Within DFT (r2SCAN), O vacancy decorated with 2 H atoms near the amorphous HfO2/amorphous In2O3 interface (in the amorphous HfO2, 0.0 Å away from interface 1) (remark: one site in one model; shallow levels aren't counted; the passivant doesn't stay bonded at the defect; a nearby site is lower; a lower state of another sort isn't counted; its depth differs with its charge) is found to have an only stable charge state within the gap of amorphous In2O3 of 4 e.